| Formula | Space group | Case | Theory | Remark | Formation energy [eV atom⁻¹] | experimental value |
|---|---|---|---|---|---|---|
| NiCu4Ag4 | I4/mmm, tetragonal | - | SOGGA11 | doubtful: it includes the strain energy of another functional's geometry | 0.14 | - |
| Cs2SnCl2At2 | I4/mmm, tetragonal | - | DFT (PBEsol) | - | -1.39 | - |
| RuCu2 | P-3m1 | - | LAK | - | 0.19 | - |
| Mo2PtCo5 | Amm2 | - | mBEEF | - | -0.04 | - |
| ScIr2Co | P4/mmm, tetragonal | - | SevenNet-l3i5 (machine-learned potential) | - | -0.43 | - |
| Pt3Ni3Cd2 | Pmmm | spins ferromagnetic | r2SCAN meta-GGA | doubtful | -0.09 | - |
| Ag7Cu | Fm-3m, cubic | - | DFT (PBEsol) | - | 0.04 | - |
| Ti3C2 | P-3m1 | - | optB88-vdW | doubtful: it includes the strain energy of another functional's geometry | -0.84 | - |
| KMnVF6 | P312 | - | HSE06 hybrid DFT | - | -3.17 | - |
| Zr4MoN5 | R-3m, rhombohedral | - | r2SCAN meta-GGA | - | -1.63 | - |
| Rb2CaCl2I2 | I4/mmm, tetragonal | - | PET-MAD-S 1.6 (machine-learned potential) | - | -2.26 | - |
| Cu2Ge2SSe3 | Cmmm, orthorhombic | - | DFT (PBEsol) | - | -0.13 | - |
| HfIrSn | Pnma | - | DFT-LDA | doubtful: it includes the strain energy of another functional's geometry | -0.56 | - |
| AlIrNiGa | F-43m | - | r2SCAN meta-GGA | - | -0.62 | - |
| Cd3PbTe4 | P-43m | - | HSE06 hybrid DFT | - | -0.47 | - |
| PbCl2-type SnCl2 | - | P21/c symmetry prior to optimization | r2SCAN+rVV10 | - | -1.20 | formation enthalpy -325 kJ/mol (298 K) |
| TaNb3Mo3Al | R3, rhombohedral | - | RPA@r2SCAN | - | -0.12 | - |
| Pb4HgS5 | R-3m, rhombohedral | - | DFT (PBEsol) | - | -0.44 | - |
| AgAu4InSn2 | Pmm2, orthorhombic | - | SG4 | - | -0.07 | - |
| K2SiH6 | Fm-3m | - | PET-MAD-S 1.6 (machine-learned potential) | - | -0.22 | - |
| V2PdLi | P4/mmm, tetragonal | - | PET-OMat-S (machine-learned potential) | - | 0.06 | - |
| Lu2IrCrO8 | Cmmm, orthorhombic | - | DFT (PBEsol) | - | -2.15 | - |
| In2Al3N3P2 | R3m, rhombohedral | - | SevenNet-0 (machine-learned potential) | doubtful: it relaxed to a cell whose proportions differ from the given one's by over 8% | -0.39 | - |
| Cu2CrSe4 | P-42m, tetragonal | - | rev-vdW-DF2 | - | -0.25 | - |